Calculated properties

| Formula | Symmetry | System | Method | Remark | Result |
|---|---|---|---|---|---|
| Cd4ZnSTe4 | R3m | - | r²SCAN | - | hole mass (harmonic mean over directions) 0.251 m_e |
| CdCl2-type NiO2 | - | nanosheet, 4 layers | r²SCAN+D3(BJ) | doubtful: two programs disagree under rVV10 | hole mass (harmonic mean over directions) 2.871 m_e |
| Bi3InSb2Te9 | Cm | sheet, 1 layer | r²SCAN+D3(BJ) | - | hole mass (harmonic mean over directions) 0.491 m_e |
| BaAlGaB2O7 | R3 | - | mTASK | doubtful | hole mass (harmonic mean over directions) 6.630 m_e |
| monoclinic BaO9Pb2Zr3 | C2, monoclinic | - | r²SCAN | doubtful | hole mass (harmonic mean over directions) 2.255 m_e |
| BeZn2Hg2Te5 | Pm | - | r²SCAN | - | hole mass (harmonic mean over directions) 0.167 m_e; median energy of the optical transitions 4.142 eV; energy of mixing from BeZn4Te5 and BeHg4Te5 in the R3m structure 7.303 meV/atom |
| tetragonal GaO4Ta | I41md, tetragonal | - | HLE16 | - | hole mass (harmonic mean over directions) 2.443 m_e |
| tetragonal F4In2Pb | I4/mmm, tetragonal | - | r²SCAN+rVV10 | - | hole mass (harmonic mean over directions) 1.758 m_e |
| trigonal Ca3SeTe2 | P-3m1, trigonal | - | GGA-PBEsol | - | hole mass (harmonic mean over directions) 0.330 m_e |
| triclinic AsPS8Sc2 | P1, triclinic | - | vdW-DF2 | - | hole mass (harmonic mean over directions) 1.622 m_e; energy of mixing from ScPS4 and ScAsS4 in the P-1 structure 2.742 meV/atom |
| tetragonal InNi2SbTi2 | I-42d, tetragonal | - | r²SCAN+rVV10 | - | hole mass (harmonic mean over directions) 0.892 m_e |
| triclinic Ga2S5Te | P1, triclinic | - | GGA-PBEsol | doubtful: two programs disagree under PBEsol | hole mass (harmonic mean over directions) 1.413 m_e; transverse speed of sound in a polycrystal 1.637 km/s; elastic Debye temperature 185.4 K |
| rhombohedral CaMgO6Sn2 | R3, rhombohedral | - | GGA-PBEsol | doubtful | hole mass (harmonic mean over directions) 2.953 m_e |
| monoclinic Al3As5Ga2 | Cm, monoclinic | - | r²SCAN+D3(BJ) | - | hole mass (harmonic mean over directions) 0.218 m_e |
| PbGeI4 | C2/m | sheet, 4 layers | rVV10 | doubtful | hole mass (harmonic mean over directions) 4.281 m_e |
| monoclinic BeHg4MgS6 | Cm, monoclinic | - | r²SCAN | - | hole mass (harmonic mean over directions) 0.392 m_e; shear modulus (Hill average) 20.63 GPa; Young's modulus (Hill average) 55.83 GPa; energy of mixing from MgHg2S3 and BeHg2S3 in the Cmc21 structure 7.649 meV/atom; Poisson's ratio (Hill average) 0.353; longitudinal speed of sound in a polycrystal 3.834 km/s |